the gas-phase dissociation MoO2Cl2(OMe2) → MoO2Cl(OMe2) + Cl by PBE0-D3(BJ)//ωB97X-D3(BJ) (remark: not checked against measurements) => BDE at 0 K 3.49 eV
gas-phase dissociation GaBr3(OMe2) → GaBr2(OMe2) + Br by ωB97M-V//ωB97X-D3(BJ) (remark: not checked against measurements) => BDE at 0 K 3.69 eV
the gas-phase dissociation EtCOMe → CH3CHC(O)CH3 + H, parent molecule: 2-butanone by PBE0-D3(BJ)//ωB97X-D3(BJ) (remark: not checked against measurements) => BDE at 0 K 3.65 eV
the gas-phase dissociation AlMe(CF3) → AlMe + CF3 by PBE0-D3(BJ)//ωB97X-D3(BJ) (remark: not checked against measurements) => BDE at 0 K 1.87 eV
splitting of a free AlH3(NH3) molecule into neutral AlH2(NH3) and H fragments by PBE0-D3(BJ)//ωB97X-D3(BJ) (remark: not checked against measurements) => BDE at 0 K 3.53 eV
MoF5(NCO) → MoF5 + NCO (gas phase) by r2SCAN-D4//ωB97X-D3(BJ) (remark: not checked against measurements) => BDE at 0 K 2.84 eV
splitting of a free RhHF2 molecule into neutral RhHF and F fragments by CCSD(T)//ωB97X-D3(BJ) (remark: not checked against measurements) => BDE at 0 K 3.96 eV
the gas-phase dissociation GaH2Me → GaH2 + CH3 by PBE0-D3(BJ)//ωB97X-D3(BJ) (remark: not checked against measurements) => BDE at 0 K 3.13 eV